DFT results

Compound & Case & Method & Remark & Result \\
\hline
clean Pt(111) single-crystal surface & ordered monolayer of the thiol C12H23F3S (R-SH → RS* + ½ H2, R = 12,12,12-trifluorododecyl), grafting density 4.28 molecules/nm², 2 per simulation cell & optB88-vdW on rev-vdW-DF2 geometries & this kind of calculation missed its lab check; such changes were mostly too negative; noisy by about 0.05 eV & work-function modification Δϕ due to the coating -0.45 eV \\
dimethylamine adsorbed on clean GaSb(110) & undissociated, 0.63 molecules/nm² & ωB97M-V//r²SCAN+rVV10 & the same calculation in r2SCAN+rVV10 missed its lab check & adsorption energy, negative when adsorption is favourable -1.48 eV \\
silanol-terminated SiO$_2$ (α-cristobalite, (101) face) with 4.9 single ≡Si–OH sites per nm² & surface O atom (bonded to H and Si, and to Sr of the adsorbate; 0.1 Å above the adsorbate-free surface's top heavy atom; one of 2 alike) beside reacted Sr(C5Me5)2 (split into C10H15Sr (on O) and C10H16 (with H from the slab, with no bond to the surface)), coverage 0.61 × 10¹⁴ cm⁻² & PBEsol ΔSCF on r²SCAN+rVV10 geometries & its lab check passed, but had no case like this; other products may be lower & O 1s BE (vs. E$_{vac}$ of the adsorbate-free surface, one-point calibration to experiment) 538.99 eV; XPS chemical shift of O 1s from the substrate component 1.05 eV \\
clean rutile SnO$_2$(110) & Hf atom (in C9H17HfN2; bonded to 2 N and 5 C, and to O of the surface) of reacted HfCp(NMe2)3 (split into C9H17HfN2 (on O) and C2H6N (on Sn)), coverage 0.78 × 10¹⁴ cm⁻² & r²SCAN on r²SCAN+rVV10 geometries & other products may be lower & Bader atomic charge q(Hf) in the electronic ground state 2.34 e; Bader charge of Hf with the core hole (hole charge included) 2.29 e; gain in QTAIM electron population of the adsorbate due to the core hole (exaggerates the charge transfer) 0.32 \\
amorphous GaZnO_x (Ga/Zn = 5/1) & O atom (bonded to 2 Ga and 2 Zn at 1.84 to 2.22 Å), quenched structure 3, no defects & LAK on r²SCAN geometries & such values missed their lab check; a learned potential made the glass; the sign means little, as η is near 1 & C_Q(¹⁷O) 3.49 MHz \\
reaction of Sn(CH$_3$)$_2$(OH)-OSn(OH)$_2$CH$_3$ with OH⁻ in water breaking the Sn-O bond (cluster model of a tin-oxo resist) & with 3 extra water molecules treated explicitly, 1 mol L⁻¹ etchant, via hydrolysis & ωB97M-V/SMD//B3LYP-D4 & this method missed its lab check; the change with temperature is unreliable; rough, as its top isn't a saddle; the metal has fewer neighbors than in many solids, so may react far more easily than its film; the metal may hold too few waters; ωB97M-V's barriers on metals are below measured ones; forms with a further bridge, which can be much lower, were left out & ΔG‡(80 °C, largest rise from reactants or any earlier minimum) 15.6 kJ/mol; log10 of the per-bond transition state theory rate in s⁻¹ at 80 °C in 1 M etchant 10.6 \\
fluorinated ($\bar{1}$11) surface of monoclinic HfO$_2$ with 18.3 F atoms per nm² & C atom (bonded to 3 H and C; one of 4 alike) of intact adsorbed SiH3(NiPr2), coverage 0.76 × 10¹⁴ cm⁻² & HSE06 ΔSCF on r²SCAN+rVV10 geometries & not checked against measurements; the surface is metastable, as it has a lower form; a bond of the surface opens & ΔE$_B$(C 1s) relative to C coordinated by 3 H and one C in SiH$_3$(NiPr$_2$) gas -0.23 eV \\
aqueous reaction of water with the MoO$_3$ model cluster MoO$_2$(OH)-OMoO$_2$OH that breaks the Mo–O bond & 1 additional explicit water molecule(s), neat water, hydrolysis pathway & ωB97M-V/C-PCM//B3LYP-D4 & this method missed its lab check; the change with temperature is unreliable; the metal has fewer neighbors than in many solids, so may react far more easily than its film; the metal may hold too few waters; ωB97M-V's barriers on metals are below measured ones; forms with a further bridge, which can be much lower, were left out & per-bond log10 TST rate (rate in s⁻¹) in water alone at T = 80 °C 5.6; per-bond log10 TST rate (rate in s⁻¹) in water alone at T = 160 °C 6.7 \\
SiCl4 adsorbed on Si-terminated TaSi2(10-12) precovered with 3.9 N(CH3)2 per nm² & 1.53 nm² cell & rev-vdW-DF2 & - & maximum Cl–Si bond distance in the adsorbate 2.04 Å \\
Al(CH$_3$)$_2$Cl* → Al(CH$_3$)Cl* + CH$_3$* on Al-terminated RuAl(100) with 11.2 CO nm⁻² preadsorbed & cell cross-section 1.07 nm^2 & rev-vdW-DF2 & this method missed its lab check on clean surfaces' barriers; the layer rearranges into a higher form than its reference, and a lower one may exist; the barrier may be far too high, as the top wasn't joined to the reactant; no saddle, as the path falls straight to the products & barrier along the proposed path, relative to the adsorbed reactant 3.30 eV; maximum energy along the proposed reaction path, relative to the gas-phase reactant 2.99 eV \\
GaAs(100)-(2×2), ending in As dimers with one H each & etch step *Ga + *AsH + HF(g) + NH3(g) → *Ga-F + *AsH-H + NH3(g) (HF splitting its H-F bond over Ga and AsH, with NH3 as the proton's relay), 1.28 nm² cell & rev-vdW-DF2//r²SCAN+rVV10 & not checked against measurements; a higher saddle may lie on the way; a lower path may exist; the saddle covers only a later part of the step & activation barrier relative to the adsorbed state 0.94 eV; TS energy relative to separated reactants -0.08 eV \\
amorphous InGaO_x (In/Ga = 2/1) & O atom (neighbours In at 2.16 Å (which has 5 O), In at 2.17 Å (5 O), In at 2.21 Å (5 O), In at 2.31 Å (6 O); 2.88 Å from the defect) at an O vacancy holding two H (charge 0; as two H on metals; the missing O was bonded to 4 In; nearest metals In at 2.2 Å, In at 2.2 Å, In at 2.3 Å, In at 2.4 Å and Ga at 3.7 Å) & HSE06 on r²SCAN geometries & such values missed their lab check; a learned potential made the glass & C_Q(¹⁷O) -3.24 MHz; quadrupole asymmetry parameter η 0.67 \\